DFT results

At the HSE06 ΔSCF on r²SCAN geometries level, an In atom (neighbours O at 2.09, 2.16, 2.16, 2.18, 2.18 and 2.52 Å; nearest metal Ga at 3.06 Å) in amorphous InGaZnO4 of low density (5.53 g/cm³) (defect-free, quenched sample 6) (remark: not checked against measurements; a learned potential made the glass) shows a core-level In 3d binding-energy shift (relative to its element's mean in the defect-free film) of -0.05 eV.